Simulation summary

Crystal  Symmetry  Case  Functional  Remark  Mean nearest-neighbour distance [Å]  Slab thickness between the outermost nuclei [Å]  Shortest interatomic distance [Å]
orthorhombic CHf2Ni  Cmcm  (0 0 1) face, 10.1 Å slab  DFT (r2SCAN)  -  2.288  8.961  2.132
cubic IrMn2Si  F-43m  (1 1 0) face, 6.1 Å slab  DFT-PBEsol  doubtful  2.450  4.401  2.413
monoclinic Ca5S4Se  C2/m  (1 1 0) face, 7.6 Å slab  hybrid DFT (HSE06)  -  2.655  6.899  2.545
triclinic Mo9Ta2  P-1  (0 0 1) face, 13.6 Å slab  DFT (r2SCAN)  -  2.662  12.76  2.577